With LDA, we obtain for monoclinic ordered In₀.₅Al₀.₅Te (No. 12) (remark: doubtful: it includes the strain energy of another functional's geometry) an E_f of -0.19 eV per atom. With rev-vdW-DF2, we obtain for rhombohedral ordered In₀.₂Ga₀.₈P (No. 160) a volume per atom of 21.9 Å³ per atom. Calculations on orthorhombic Rh₅Ti (No. 65) (at p = 10 GPa) with r2SCAN (remark: without LO-TO splitting) yield a highest Γ-point phonon frequency of 278 cm⁻¹. Calculations on MoPtNi2 (I4/mmm) with LAK yield a D(E) averaged from about 0.2 eV below to about 0.2 eV above EF of 0.739 states/eV per atom and a Fermi-surface average of vF of 3.656 10⁵ m/s. With mBEEF, we obtain for rhombohedral AgLaSeTe (No. 166) a hole effective mass mh* harmonically averaged over directions of 0.895 m_0. Calculations on triclinic ordered CuGa₀.₅Al₀.₅S₁.₅Se₀.₅ (No. 1) (with the lattice vectors of Cu₂InAlS₃Se) with PBEsol0+SOC yield a calculated minimum vertical band gap of 2.826 eV. Calculations on TaMn4Ru (F-43m) with BEEF-vdW yield an E_f of -0.11 eV per atom. With LDA, we obtain for monoclinic Sn₂TeSe₂S₄ (No. 5) (remark: doubtful: it includes the strain energy of another functional's geometry) an enthalpy of mixing ΔH_mix from the P3̄1m end members Sn₂TeS₆ and Sn₂TeSe₆ of 2.435 meV/atom. Calculations on tetragonal SnHgCu₂S₄ (No. 121) (ε_biax = +1.5% in the (001) plane) with PBEsol yield an energy relative to the unstrained structure of 2.057 meV/atom and a mean in-plane stress (negative in compression) of 1.049 GPa. With SevenNet-0 (machine-learned potential), we obtain for rhombohedral In₅NP₄ (No. 160) (uniaxial strain ε = -1.5% along [0001]) an energy relative to the unstrained structure of 1.447 meV/atom and an axial stress under uniaxial loading (tensile positive) of -1.306 GPa. Calculations on orthorhombic Ni₆CuNb (No. 65) (ε_biax = -2% in the (001) plane) with PET-OMAD-S (machine-learned potential) yield an energy relative to the unstrained structure of 10.35 meV/atom and a mean in-plane stress (negative in compression) of -7.338 GPa. Calculations on tetragonal AuTiZr₂ (No. 123) with HSE06 (remark: without LO-TO splitting) yield a highest Γ-point phonon frequency of 242 cm⁻¹.